Within HSE06, a B_Si substitution at a Si dangling bond backed by two C and one N, near the interface of nitridated SiO2 on 4H-SiC(11-20) (interface 2, depth 0.7 Å on the 4H-SiC side) (remark: one site in one model; not checked against measurements) is found to have a passivation reaction energy (negative if exothermic) exchanging atoms with α-rhombohedral B and Si (Fermi level at mid-gap of 4H-SiC) of -0.24 eV.